Simulation summary

Task: estimate the r2SCAN+D3(BJ) result for rhombohedral Sb10Te3 (space group R-3m, rhombohedral).
Answer: formation energy -0.05 eV/atom

Q: What does r²SCAN give for BaLaAgSe3 (space group P21/m)?
A: The formation energy is -1.85 eV/atom.

Q: What does r²SCAN give for VMoIr10 (space group Imm2)?
A: The formation energy is -0.25 eV/atom.

Q: What does GGA-PBEsol give for orthorhombic ordered Cu2ZnSi0.5Ge0.5S2Te2 (space group Amm2, orthorhombic)?
A: The formation energy is -0.28 eV/atom.

Q: What does GGA-PBEsol give for cubic TaB12 (space group Fm-3m, cubic)?
A: The formation energy is -0.01 eV/atom.

Task: estimate the LDA result for orthorhombic Sr2Cr2O5 (space group Pmmm, orthorhombic) (remark: doubtful: it includes the strain energy of another functional's geometry).
Answer: formation energy -2.71 eV/atom

Q: What does HSE give for tetragonal AgAlGeS4 (space group I-4, tetragonal) (remark: doubtful: it includes the strain energy of another functional's geometry)?
A: The formation energy is -0.65 eV/atom.

Q: What does GGA-PBEsol give for tetragonal RhAu8 (space group I4/mmm, tetragonal)?
A: The formation energy is 0.05 eV/atom.

Q: What does TM give for tetragonal Y2AuPd3 (space group P4mm, tetragonal)?
A: The formation energy is -0.72 eV/atom.

Task: estimate the MACE-MPA-0 (machine-learned potential) result for trigonal K2MgCoH6 (space group P-3m1, trigonal).
Answer: formation energy -0.27 eV/atom

Q: What does r²SCAN give for monoclinic CaGe4O9 (space group C2, monoclinic)?
A: The formation energy is -2.09 eV/atom.

Q: What does r²SCAN give for tetragonal Co3Ni (space group P4/mmm, tetragonal)?
A: The formation energy is -0.02 eV/atom.

Task: estimate the r2SCAN+D3(BJ) result for monoclinic Hf2S3 (space group C2/m, monoclinic).
Answer: formation energy -1.87 eV/atom

Task: estimate the r²SCAN result for cubic Ca6Sc2O (space group Fm-3m, cubic).
Answer: formation energy -0.44 eV/atom

Task: estimate the GGA-PBEsol result for Hg3Cd2Se5 (space group R-3m).
Answer: formation energy -0.23 eV/atom

Q: What does r²SCAN give for Cd3Be2Se4Te (space group Imm2)?
A: The formation energy is -0.70 eV/atom.